First-principles data

| crystal | system | functional | remark | log10 of the uptake rate ratio of W(110) to SiO<sub>2</sub> at 250 °C | log10 of the uptake rate ratio of W(110) to SiO<sub>2</sub> at 400 °C | log10 of the uptake rate ratio of W(110) to SiO<sub>2</sub> at 550 °C |
|---|---|---|---|---|---|---|
| bare W(110) versus amorphous SiO2 with 4.1 OH per nm² | initial uptake of MoOCl4 with no inhibitor, precursor at 10 Pa | transition-state theory on optB88-vdW//r2SCAN+rVV10 (no better than guessing on published processes) | r2SCAN+rVV10 missed its lab check on sticking probabilities; first steps on ideal surfaces, not a film's selectivity; one patch of a glass that a learned potential made; the slab has a lower form; this approach missed its lab check on selectivity; uptake on W(110) may be too high | 1.1 | 1.9 | 2.4 |